Computed values

| compound | space group | method | result |
|---|---|---|---|
| ZnCd3S3Se | R3m | Stillinger-Weber (force field) | elastic constant C44 36.62 GPa |
| Ni3AgBi | P-6m2 | MACE-MPA-0 (machine-learned potential) | elastic constant C44 13.18 GPa; Poisson's ratio (Voigt–Reuss–Hill average) 0.425 |
| AlV6SiC4 | P-6m2 | PET-MAD-S 1.6 (machine-learned potential) | elastic constant C44 160.1 GPa |
| In4PAs2Sb | I-42m | GGA-PBE | elastic constant C44 32.46 GPa; Poisson's ratio (Voigt–Reuss–Hill average) 0.279; empirically predicted hardness H_V 3.712 GPa; polycrystalline P-wave velocity 3.938 km s⁻¹; v_t (polycrystal) 2.182 km s⁻¹; Debye temperature from elastic constants 231.3 K |
| intermetallic Ta3Nb3Pb2 | R32 | MACE-MPA-0 (machine-learned potential) | elastic constant C44 64.16 GPa |
| potassium tin fluoride (K2SnF6) | P-3m1 | CHGNet 0.3.0 (machine-learned potential) | elastic constant C44 2.35 GPa; Poisson's ratio (Voigt–Reuss–Hill average) 0.368; polycrystalline P-wave velocity 2.837 km s⁻¹; v_t (polycrystal) 1.298 km s⁻¹; Debye temperature from elastic constants 170.0 K |
| Zr3Si3N8 | P-6 | PET-MAD-S 1.6+D3(BJ) (machine-learned potential) | elastic constant C44 36.55 GPa; Poisson's ratio (Voigt–Reuss–Hill average) 0.348; polycrystalline P-wave velocity 6.242 km s⁻¹; v_t (polycrystal) 3.012 km s⁻¹; Debye temperature from elastic constants 425.0 K |
| cadmium magnesium telluride (Cd4MgTe5) | R3m | PET-MAD-S 1.6 (machine-learned potential) | elastic constant C44 8.33 GPa; Poisson's ratio (Voigt–Reuss–Hill average) 0.378; polycrystalline P-wave velocity 3.072 km s⁻¹; v_t (polycrystal) 1.360 km s⁻¹; Debye temperature from elastic constants 139.9 K |